Computed values

Within SevenNet-0+D3(BJ) (machine-learned potential), KMgPCl6 (space group P312) (+3.6% biaxial strain in the (10-10) plane) is found to have a strain energy Es of -45.03 meV/atom and an average of the two in-plane principal stresses (tension taken as positive) of 0.174 GPa. Within AM05, K2Ba2BiSb (space group No. 115) (superlattice period 1 + 1) is found to have an effective mass of electrons of 0.21 m_0. Within GGA-PBEsol, Al7NP6 (space group No. 119) (remark: without LO-TO splitting) is found to have an ω_max(Γ) of 518 1/cm. Within SevenNet-0 (machine-learned potential), SbRhF6 (space group R-3) is found to have a Voigt–Reuss–Hill shear modulus of 23.17 GPa, an isotropic Young's modulus in the Voigt–Reuss–Hill (VRH) scheme of 51.18 GPa, an elastic constant C11 of 44.41 GPa, an elastic constant C12 of -6.35 GPa, an elastic constant C13 of 19.63 GPa and an elastic constant C33 of 62.60 GPa. Within GGA-PBEsol, SrCu2O3 (space group No. 65) is found to have an electronic DOS in a window of about ±0.4 eV centered on the Fermi energy of 0.300 states/eV per atom. Within GGA-PBEsol, CaAlGa3O7 (space group P1) (-1% uniaxial strain along [010]) is found to have a softest optical mode frequency at q = 0 (negative if unstable) of 82.47 1/cm. Within DD-RSH-CAM, Li2H4O2BrI (space group Pmm2) (+1% uniaxial strain along [001], other dimensions held) is found to have a calculated min. direct gap of 6.431 eV. Within PET-OMAD-S+D3(BJ) (machine-learned potential), Ba3NBi (space group No. 194) is found to have a V/N of 31.1 Å^3/atom.